First-principles data

When Mo2W2Nb in Fmm2 (biaxially strained by +1.5% in the (001) plane) is calculated with DFT-PBEsol, the a is 3.210 Å, the b-axis lattice constant is 4.543 Å, the c is 22.11 Å, the mass per unit volume is 13.44 g cm⁻³, the average nearest-neighbor distance is 2.713 Å and the shortest W–X distance (X in the first shell) is 2.696 Å. As measured, unstrained Ge2Bi2Te5 (trigonal, P-3m1) has a density of 7.17 g/cm³ (293 K, calculated from lattice parameters). We ran DFT-PBE on Ge2Bi2Te5 in Cm (-1% biaxial strain in the (100) plane) and found that its a is 13.78 Å, its b-axis lattice constant is 6.152 Å, its c is 9.661 Å, its mass per unit volume is 6.672 g cm⁻³, its average nearest-neighbor distance is 2.882 Å and its shortest Te–X distance (X in the first shell) is 2.753 Å.